Within LAK on r2SCAN geometries, an O atom (neighbours Ga at 1.83 Å (which has 4 O), In at 2.07 Å (5 O), Zn at 2.31 Å (5 O); 2.54 Å from the defect) at interstitial H (charge -1; as H on metal; nearest metals Zn at 1.6 Å, Zn at 1.8 Å, Ga at 2.8 Å, Ga at 3.0 Å and In at 3.1 Å) in amorphous InGaZnO4 generated with a cooling rate of 3 K/ps (remark: such values missed their lab check; a learned potential made the glass; usually not the lowest form at this charge) is found to have a C_Q (e²qQ/h) of ¹⁷O of -4.66 MHz and a quadrupolar asymmetry parameter ηQ of 0.85. An O atom (bonded to 1 Ga and 3 Zn; 2.94 Å from the defect) at an O vacancy holding one H (charge -1; as H on metal; the missing O was bonded to 1 In and 2 Zn; nearest metals Zn at 1.6 Å, Zn at 1.9 Å, In at 2.0 Å, Zn at 3.0 Å and Zn at 3.1 Å) in amorphous multicomponent oxide with In, Ga and Zn cations in a mole ratio of 1:1:2 was studied in r2SCAN (remark: such values missed their lab check; a learned potential made the glass; it may ionize in a larger cell; metals trap two of the electrons, and in HSE06 such forms are almost never as stable as charge +1), where its C_Q (e²qQ/h) of ¹⁷O equals -1.12 MHz and its quadrupolar asymmetry parameter ηQ equals 0.50. An O atom (bonded to 2 In and 2 Zn at 1.93 to 2.37 Å) in amorphous In-Ga-Zn oxide (In:Ga:Zn = 4:1:1) (defect-free, quenched sample 1) was studied in LAK on r2SCAN geometries (remark: such values missed their lab check; a learned potential made the glass), where its C_Q (e²qQ/h) of ¹⁷O equals -1.44 MHz. Within HSE06 on r2SCAN geometries, an O atom (bonded to 3 In and 1 Zn; 4.00 Å from the defect) at interstitial H (charge +1; as a hydroxyl; nearest metals In at 2.6 Å, In at 2.7 Å, In at 2.7 Å, Zn at 2.8 Å and Ga at 3.2 Å) in amorphous multicomponent oxide with In, Ga and Zn cations in a mole ratio of 2:1:1 (remark: such values missed their lab check; a learned potential made the glass) is found to have a C_Q (e²qQ/h) of ¹⁷O of -3.66 MHz.